Calculated properties

* Li2MgGeTe4 [I-4, No. 82], substitutional Br impurity at the Te site, 1-in-16 replacement: PET-OMat-S (machine-learned potential) ΔE_sub -0.8 eV